First-principles data

[r2SCAN+rVV10] clean Si(100)-p(2×2) with buckled dimers, surface Si atom (bonded to 3 Si, and to Ru of the adsorbate; 0.2 Å below the adsorbate-free surface's top heavy atom) beside intact adsorbed RuCp2, coverage 0.85 × 10¹⁴ cm⁻² (remark: partly dissociated, with a bond stretched by over 18%): minimum Si–Si bond length = 2.35 Å, largest bond length d(Si–Si) = 2.37 Å, d(Si–Ru_ads) = 2.40 Å